We ran ωB97X-D3(BJ) on gaseous Se(tBu)2⁺ (doublet, cation of: bis(tert-butyl)selenium) and found that its Se–C distance (center to ligand) is 1.976 angstrom and its ∠C–Se–C is 113 degrees.
We ran ωB97X-D3(BJ) on gaseous SeMe(OSiMe3)⁻ (doublet, anion of: methyl(trimethylsiloxo)selenium) and found that its Se–C distance (center to ligand) is 1.937 angstrom, its Se-O internuclear distance is 2.456 angstrom and its bond angle ∠(C–Se–O) is 81 degrees.